First-principles data

1. Ti3Ag intermetallic [P4/nmm], (100) slab, film 4.3 angstroms in thickness: hybrid DFT (HSE06) calculated band gap 0.00 eV
2. magnesium lead manganese oxide Mg2PbMnO6 [R3]: hybrid DFT (HSE06) calculated widest gap near the Fermi level 2.749 eV, calculated gap between filled and empty levels 2.749 eV, largest spin moment on one atom 2.796 μB
3. Zn3STe2 [Cc]: M06 calculated band gap 2.62 eV
4. W2SeTe3 [Pmc21], freestanding sheet, 2-layer-thick film: rVV10 (remark: doubtful) ionization potential 4.54 eV
5. Zr8In2C3N3 [P-3m1], Pb substituting for Zr (next to 6 C), 1 in 24: DFT (r2SCAN) substitution energy 7.88 eV
6. YZn2Ga2 [I4/mmm], (100) surface, 8.1 Å film: DFT (LDA) work function 4.38 eV
7. Ba4Sr2Ca3 intermetallic [C2/m], (010) slab, film 9.3 angstroms in thickness: DFT (r2SCAN) mean distance to the nearest neighbour 4.074 Å, distance between the film's outermost nuclei 7.775 Å, shortest distance between two atoms 4.003 Å
8. Ba2MgBi2 intermetallic [Cmc21], (100) slab, film 9.9 angstroms in thickness: hybrid DFT (HSE06) surface energy 0.62 J/m²
9. zirconium niobium nitride Zr4NbN4 [I4/m], (100) slab, film 14.1 angstroms in thickness: vdW-DF3-opt1 (remark: doubtful: it includes the strain energy of another functional's geometry) surface energy 2.38 J/m²
10. beta-Ge3N4 [P63/m], Rh substituting for Ge, 1 in 18: M11 calculated widest gap near the Fermi level 7.436 eV, calculated gap between filled and empty levels 7.436 eV, net spin moment of the cell 1 μB, largest spin moment on one atom 0.590 μB
11. Sc6Cu5Zn intermetallic [Cmmm], (010) slab, film 20.5 angstroms in thickness: hybrid DFT (HSE06) (remark: doubtful: it includes the strain energy of another functional's geometry) surface energy 1.36 J/m²
12. Mg3Ag2Al7 [R-3m], Sn substituting for Al (7-fold site), 1 in 28: hybrid DFT (HSE06) (remark: doubtful) density of states within about 0.4 eV of the Fermi level 0.280 states/eV per atom
13. Ti2Ru3IrAl2 intermetallic [P4/mmm], substitutional Mo impurity at the Ru site (next to 4 Al and 4 Ti), 1/12 substitution: r2SCAN+rVV10 substitution energy 2.37 eV
14. MgZn2-type CaCd2, (10-10) slab, film 10.3 angstroms in thickness: hybrid DFT (HSE06) calculated band gap 0.00 eV
15. gold tin antimonide AuSn2Sb [R-3m], (10-10) slab, film 3.6 angstroms in thickness: hybrid DFT (HSE06) (remark: doubtful: it includes the strain energy of another functional's geometry) surface energy 0.46 J/m²
16. Fe2HfSi2 [Pbcm], (010) surface, 6.9 Å film: DFT (r2SCAN) (remark: doubtful) work function 4.19 eV